DFT results

OH-terminated α-cristobalite SiO2(101) with 4.9 single Si-OH groups per nm², band of the O-H stretch of hydrogen-bonded OH bonded to Si (2 modes per cell) at the reacting site before the step Hf-O-H* + SiH(NMe2)3 → Hf-O-SiH(NMe2)2* + HNMe2 (earlier: HfCl4 binds at O-H and loses Cl as HCl, then H2O replaces the grafted group's Cl with OH, releasing HCl (three times)), in-plane cell area of 1.6 nm² by PBEsol (remark: not checked against measurements) => infrared intensity per cell for polarization perpendicular to the surface 530 km/mol
Si(110) with adsorbed H covering the rest of the surface, band of the Si-Si stretch of SiH2 bonded to two Si (mixed with the Si-Si stretch of SiH3 bonded to Si; one mode per cell) at the reacting site before the step Si2H5* → SiH* + SiH4(g) (at two bonded surface atoms (Si-Si2H5 and Si-H)), in-plane cell area of 1.3 nm² by r²SCAN+rVV10 (remark: not checked against measurements; less sure, as it couples to atoms that were held) => infrared intensity per cell for polarization perpendicular to the surface 0.1 km/mol